Computed values

Within RPBE on r2SCAN geometries, Cd on Ru's site in RuSi (Pm-3m) (rich limits set by the pure elements or spontaneous vacancies, ignoring other compounds) (remark: not checked against measurements; may not be converged with the cell's size) is found to have a Cd impurity formation energy in the Ru-rich limit, referenced to bulk Cd of 3.95 eV and a Cd impurity formation energy in the Si-rich limit, referenced to bulk Cd of 3.48 eV.
Within RPBE on r2SCAN geometries, an indium-on-molybdenum substitution (In_Mo) in MoC (P-6m2) (Δμ_i ≤ 0 and vacancy E_f ≥ 0 as the only bounds on the rich limits, no limits from other compounds) (remark: not checked against measurements) is found to have an In impurity formation energy in the Mo-rich limit, referenced to bulk In of 5.24 eV and an In impurity formation energy in the C-rich limit, referenced to bulk In of 4.87 eV.
A chromium-on-tantalum substitution (Cr_Ta) in Ta2N (P-31m) was studied in optB86b-vdW on r2SCAN geometries (remark: not checked against measurements), where its solution energy of Cr relative to bulk Cr and bulk Ta equals 1.45 eV.
Within PBEsol on r2SCAN geometries, Ru on Rh's site in RhSi (Pnma) (rich limits set by the pure elements or spontaneous vacancies, ignoring other compounds) (remark: not checked against measurements) is found to have a Ru impurity formation energy in the Rh-rich limit, referenced to bulk Ru of 0.51 eV and a Ru impurity formation energy in the Si-rich limit, referenced to bulk Ru of -1.26 eV.